Calculated properties

We ran HSE06 on r2SCAN geometries on an O atom (bonded to 3 Ga at 1.86 to 2.10 Å) in In-Ga-O in the amorphous phase (In:Ga at. ratio 1:5) (pristine structure from quench run 2) (remark: such values missed their lab check; a learned potential made the glass) and found that its ¹⁷O C_Q is 5.42 MHz.
We ran DFT-r2SCAN on an O atom (bonded to 2 In and 2 Zn; 2.83 Å from the defect) at an O vacancy holding two H (charge +2; as one H on metal and a hydroxyl; the missing O was bonded to 3 In and 1 Ga; nearest metals Ga at 1.8 Å, In at 2.3 Å, In at 2.3 Å, In at 2.3 Å and In at 3.5 Å) in amorphous In-Ga-Zn-O (In:Ga:Zn = 5:1:3) (remark: not checked against measurements; a learned potential made the glass; without the cell's charged background, about 0.2 eV higher per unit of positive charge; with the core hole its sign may differ) and found that its initial-state O 1s core-level binding energy shift relative to the O average in the defect-free film is 0.15 eV and its initial-state ΔBE(O 1s) vs. the same atom without the defect is 0.15 eV.
We ran unimolecular rate theory on CCSD(T)//PBE0-D3(BJ) on gaseous cyclo[CH(CH2CH3)CH2CH2CH2CH2CH2] (10 Pa mixed with 100 Pa of N₂) (remark: the same calculation in ωB97M-V missed its lab check on main-group rates; faster routes may be missing) and found that its log10 of an upper bound on the total one-step unimolecular decomposition rate in s⁻¹ at 100 °C is -30.5, its log10 of an upper bound on the total one-step unimolecular decomposition rate in s⁻¹ at 200 °C is -19.7, its log10 of an upper bound on the total one-step unimolecular decomposition rate in s⁻¹ at 300 °C is -12.6, its log10 of an upper bound on the total one-step unimolecular decomposition rate in s⁻¹ at 400 °C is -7.7 and its T(k_tot,upper = 0.01 s⁻¹) for one-step unimolecular decomposition is 570 °C.
We ran DLPNO-CCSD(T)/CBS//B3LYP-D4 plus ωB97M-V/SMD solvation on aqueous-phase Si–Cl hydrolysis of SiCl(OH)₂-Cl by H2O (+3 explicit H2O, pure H2O, associative) (remark: this method missed its lab check) and found that its ΔG_RC relative to isolated reactants (T = 25 °C) is 7.8 kJ mol⁻¹, its G(TS1) − G(separated reactants) for Si–O formation at 25 °C is 38.4 kJ mol⁻¹, its Gibbs free energy change for forming the intermediate adduct from the separated reactants at 25 °C is 22.8 kJ mol⁻¹ and its free energy of the product complex with respect to the isolated reactants at 25 °C is -20.5 kJ mol⁻¹.